{"compound": "Ta2O5", "space_group": "Pmmn", "system": "+3% uniaxial strain along [010], other dimensions held", "method": "MN15", "calculated E_gap [eV]": 5.4, "observed": "unstrained Ta2O5 (phase not stated): band gap 4.0 eV (approximate)"}
{"compound": "Mg6SeTe5", "space_group": "R3", "method": "GGA-PBEsol", "atomic volume [Å³ per atom]": 32}
{"compound": "Ge2STe", "space_group": "Cm", "method": "SevenNet-l3i5 (machine-learned potential)", "remark": "doubtful: it relaxed to a cell whose proportions differ from the given one's by over 8%", "atomic volume [Å³ per atom]": 25}
{"compound": "HgZnS2", "space_group": "Pna2_1", "system": "+1% biaxial strain in the (001) plane", "method": "r²SCAN", "atomic volume [Å³ per atom]": 23}
{"compound": "MgCdZn4Se6", "space_group": "Pmm2", "method": "DD-RSH-CAM", "calculated E_gap [eV]": 2.8}
{"compound": "In2Ga2AlP5", "space_group": "R3m", "method": "GGA-PBEsol", "hole effective mass (harmonic mean over directions) [m_0]": 0.213}
{"compound": "KTlInBr3", "space_group": "Imm2", "method": "vdW-DF3-opt1", "atomic volume [Å³ per atom]": 35}
{"compound": "Zr2InN MAX phase", "system": "+0.75% biaxial strain in the (0001) plane", "method": "r2SCAN+SOC", "atomic volume [Å³ per atom]": 18}
{"compound": "scheelite-type BaWO4", "space_group": "I41/a", "system": "+1% biaxial strain in the (001) plane", "method": "GGA-PBEsol", "strain-induced change in total energy [meV per atom]": 1.094, "avg. in-plane stress (+ = tension) [GPa]": 1.050}
{"compound": "AlB2N2P", "space_group": "I-4m2", "method": "mBJ", "hole effective mass (harmonic mean over directions) [m_0]": 0.488}
{"compound": "K3AuSe2", "space_group": "R-3c", "method": "MS2", "calculated direct gap E_g,dir [eV]": 2.661}
{"compound": "Cs2PbCl5Br", "space_group": "I4mm", "method": "SCAN", "calculated direct gap E_g,dir [eV]": 1.201}
{"compound": "Fe6ZnGe", "space_group": "P4/mmm", "method": "r²SCAN", "atomic volume [Å³ per atom]": 12}
{"compound": "CsRb2As", "space_group": "Fm-3m", "method": "HSE", "lowest zone-center optical phonon frequency (negative if imaginary) [cm-1]": 47.57}
{"compound": "GaBiSSe3", "space_group": "P1", "method": "r²SCAN", "formation energy from the elements [eV/atom]": -0.4}
{"compound": "MoSeTe", "space_group": "R3m", "system": "-3% biaxial strain in the (0001) plane", "method": "HSE", "calculated E_gap [eV]": 1.2}
{"compound": "MgBeSn2P2As2", "space_group": "P1", "method": "GGA-PBEsol", "hole effective mass (harmonic mean over directions) [m_0]": 0.209, "Hill-averaged shear modulus G_H [GPa]": 32.25, "Young's modulus E in the Hill approximation [GPa]": 82.70, "frequency of the highest optical mode at Γ in the computed cell [cm-1]": 542.6, "alloy formation enthalpy from the Cc parent compounds BeSnPAs and MgSnPAs [meV per atom]": 23.51, "Hill-averaged Poisson ratio": 0.282}
{"compound": "Co4PtAl5", "space_group": "P4/mmm", "method": "HSE", "D(E) averaged from about 0.2 eV below to about 0.2 eV above E_F [states/eV per atom]": 0.130}
{"compound": "Zn4S3Se", "space_group": "P-4m2", "system": "at 8 GPa", "method": "r²SCAN", "remark": "without LO-TO splitting", "ω_max(Γ) [cm-1]": 364}
{"compound": "Ag2ZnSn", "space_group": "Cmmm", "method": "BEEF-vdW", "D(E) averaged from about 0.2 eV below to about 0.2 eV above E_F [states/eV per atom]": 0.337}
{"compound": "NbTiMo2", "space_group": "F-43m", "method": "HSE", "elastic modulus C44 [GPa]": 33.99, "Hill-averaged Poisson ratio": 0.390, "isotropic aggregate V_P [km s⁻¹]": 5.706, "polycrystalline shear wave velocity [km s⁻¹]": 2.426, "Debye temperature derived from elastic moduli [K]": 324.0}
{"compound": "Mo2RuNi", "space_group": "P4/mmm", "method": "PET-OMAD-S (machine-learned potential)", "bulk elastic modulus [GPa]": 254}
{"compound": "B4PAs2Sb", "space_group": "R3m", "method": "GFN1-xTB (tight binding)", "hole effective mass (harmonic mean over directions) [m_0]": 0.215, "Hill-averaged shear modulus G_H [GPa]": 114.1, "Young's modulus E in the Hill approximation [GPa]": 272.8, "elastic modulus C11 [GPa]": 316.5, "elastic modulus C12 [GPa]": 70.20}
{"compound": "CGe3Si6", "space_group": "Imm2", "method": "LDA", "remark": "without LO-TO splitting", "ω_max(Γ) [cm-1]": 543}